Calculated properties

With harmonic transition-state theory on rev-vdW-DF2, we obtain for the decomposition CH₃OH* → CH₃* + OH* at 1.7 PhEt nm⁻² precoverage on Mo(110) (1.75 nm² cell, PhEt: ethylbenzene) (remark: this method missed its lab check on clean surfaces' barriers; the search may have missed a lower arrangement of the layer) a 200 °C forward rate constant, log10(k/s⁻¹) of 3.7, a 300 °C forward rate constant, log10(k/s⁻¹) of 5.5, a 400 °C forward rate constant, log10(k/s⁻¹) of 6.7, a 300 °C reverse rate constant per site at unit coverages, log10(k/s⁻¹) of -11.8 and a base-10 logarithm of the reaction probability per incident gas molecule at 300 °C, if not blocked by the layer of -5.5.